First-principles data

Q: What does r2SCAN+rVV10 give for I4 O12 Zr1 (#85)?
A: The density ρ is 5.09 g/cm3, the E_hull (compound itself excluded from the hull) is -42 meV per atom and the atomisation energy per atom is 3.66 eV/atom.
In experiments on it, the density is 5.01 g/cm³ (single crystal, direct density measurement).

Q: What does r2SCAN give for the scandium niobium nitride ScNbN₂ (#160)?
A: The average volume per atom is 11.0 Å3/atom.

Q: What does PBE give for the sodium aluminum germanide NaAlGe (#129)?
A: The density ρ is 3.13 g/cm3, the atomisation energy per atom is 2.94 eV/atom and the density of states at the Fermi level is 0.18 per eV per atom.

Task: estimate the PBE result for the Sr-La-Rh compound Sr₈LaRh (#166).
Answer: E_form -0.10 eV/atom

Q: What does PBEsol, harmonic give for B2 Hf1 O6 Sr1 (#148) (element: Sr)?
A: The one-dimensional root mean square displacement of strontium atoms at 298 K (PBEsol) is 0.096 Å.

Task: estimate the r2SCAN result for the vanadium rhodium germanide VRh₃Ge₂ (#31).
Answer: magnetization M 0.00 μB/atom

Q: What does PBE give for lithium azide (LiN₃) (#12)?
A: The E_form is -0.10 eV/atom.
Measurements on LiN3 (C2/m) find a formation enthalpy of 2.6 kcal/mol (298 K).

Task: estimate the HSE06 result for the thallium copper hafnium telluride Tl₂Cu₂HfTe₄ (#21).
Answer: computed Eg^dir 1.67 eV